Calculated properties

| compound | symmetry | system | theory | remark | result |
|---|---|---|---|---|---|
| Co3Ge2 (11-20) surface | P-6m2, hexagonal | 7.8 Å film | GGA-PBEsol | - | mean distance to the nearest neighbour 2.326 Å; distance between the film's outermost nuclei 6.068 Å; shortest distance between two atoms 2.216 Å |
| AgMg (10-10) surface | R-3m, rhombohedral | 3.5 Å film | GGA-PBEsol | - | mean distance to the nearest neighbour 2.777 Å; distance between the film's outermost nuclei 2.533 Å; shortest distance between two atoms 2.755 Å |
| MoWSi4 (010) surface | Pmmn, orthorhombic | 3.9 Å film | GGA-PBE | - | mean distance to the nearest neighbour 2.511 Å; distance between the film's outermost nuclei 2.470 Å; shortest distance between two atoms 2.470 Å |
| hcp elemental silver (0001) surface | - | 7.1 Å film | r2SCAN meta-GGA | - | mean distance to the nearest neighbour 2.888 Å; distance between the film's outermost nuclei 4.733 Å; shortest distance between two atoms 2.888 Å |
| In5PAs4 (11-20) surface | R3m, rhombohedral | 4.3 Å film | GGA-PBE | - | mean distance to the nearest neighbour 2.593 Å; distance between the film's outermost nuclei 2.792 Å; shortest distance between two atoms 2.514 Å |
| CuAgCl2 (11-20) surface | P3m1, trigonal | 7.9 Å film | GGA-PBE | - | mean distance to the nearest neighbour 2.334 Å; distance between the film's outermost nuclei 6.188 Å; shortest distance between two atoms 2.223 Å |
| Sn3H | - | sheet, with Br for the outermost H | GGA-PBE | - | mean distance to the nearest neighbour 2.691 Å; height between the outermost atoms 13.53 Å; distance from a replaced site to the nearest atom of the rest of the film 2.516 Å |
| Al5P2As3 (100) surface | I-4m2, tetragonal | 4.0 Å film | GGA-PBEsol | - | mean distance to the nearest neighbour 2.345 Å; distance between the film's outermost nuclei 2.923 Å; shortest distance between two atoms 2.293 Å |
| Sb2AsClBr2 | Pmn21, orthorhombic | - | PBE+D3(BJ) | doubtful: the cell's symmetry or starting geometry may have kept it from a lower structure | mean distance to the nearest neighbour 2.763 Å |
| Ga2SeS | P63mc, hexagonal | 2D form, 2 layers | r2SCAN+D3(BJ) | - | mean distance to the nearest neighbour 2.393 Å; height between the outermost atoms 12.60 Å; mean spacing of the layers 7.934 Å |
| FeCo (010) surface | Imma, orthorhombic | 7.9 Å film | GGA-PBEsol | - | mean distance to the nearest neighbour 2.377 Å; distance between the film's outermost nuclei 5.970 Å; shortest distance between two atoms 2.351 Å |
| NiPdCoFe3 (010) surface | Amm2, orthorhombic | 3.6 Å film | DFT-LDA | - | mean distance to the nearest neighbour 2.369 Å; distance between the film's outermost nuclei 2.626 Å; shortest distance between two atoms 2.297 Å |
| rock-salt BaS | Fm-3m | (110) surface, 6.7 Å film | GGA-PBEsol | - | mean distance to the nearest neighbour 3.097 Å; distance between the film's outermost nuclei 4.301 Å; shortest distance between two atoms 3.087 Å |
| GeSiO4 (010) surface | Cmmm, orthorhombic | 15.3 Å film | GGA-PBEsol | - | mean distance to the nearest neighbour 1.801 Å; distance between the film's outermost nuclei 14.63 Å; shortest distance between two atoms 1.700 Å |
| Ta2HfC3 (001) surface | I4/mmm, tetragonal | 13.5 Å film | r2SCAN meta-GGA | - | mean distance to the nearest neighbour 2.196 Å; distance between the film's outermost nuclei 11.39 Å; shortest distance between two atoms 2.093 Å |
| Zr2CN (11-20) surface | R-3m, rhombohedral | 8.2 Å film | GGA-PBE | - | mean distance to the nearest neighbour 2.214 Å; distance between the film's outermost nuclei 6.515 Å; shortest distance between two atoms 2.167 Å |
| CuPt-type Ga2AsSb (11-20) surface | - | 4.2 Å film | GGA-PBEsol | - | mean distance to the nearest neighbour 2.470 Å; distance between the film's outermost nuclei 2.890 Å; shortest distance between two atoms 2.418 Å |
| CoIrGeSi (100) surface | P21, monoclinic | 14.1 Å film | GGA-PBE | - | mean distance to the nearest neighbour 2.386 Å; distance between the film's outermost nuclei 12.66 Å; shortest distance between two atoms 2.346 Å |
| cubic zirconium mononitride (001) surface | - | 4.6 Å film | GGA-PBE | - | mean distance to the nearest neighbour 2.241 Å; distance between the film's outermost nuclei 2.350 Å; shortest distance between two atoms 2.241 Å |
| Cu9Au2Pt (0001) surface | P-3m1, trigonal | 19.2 Å film | GGA-PBEsol | - | mean distance to the nearest neighbour 2.581 Å; distance between the film's outermost nuclei 17.21 Å; shortest distance between two atoms 2.552 Å |
| hexagonal niobium disilicide (0001) surface | - | 6.6 Å film | GGA-PBE | - | mean distance to the nearest neighbour 2.594 Å; distance between the film's outermost nuclei 4.482 Å; shortest distance between two atoms 2.569 Å |
| Nb2TaC3 (010) surface | Immm, orthorhombic | 6.7 Å film | GGA-PBEsol | - | mean distance to the nearest neighbour 2.149 Å; distance between the film's outermost nuclei 4.616 Å; shortest distance between two atoms 2.072 Å |
| HfZrCN | R3m | (11-20) surface, 6.5 Å film | GGA-PBE | - | mean distance to the nearest neighbour 2.145 Å; distance between the film's outermost nuclei 4.837 Å; shortest distance between two atoms 2.110 Å |
| Cd2SeTe (11-20) surface | P3m1, trigonal | 8.8 Å film | DFT-LDA | - | mean distance to the nearest neighbour 2.601 Å; distance between the film's outermost nuclei 7.346 Å; shortest distance between two atoms 2.534 Å |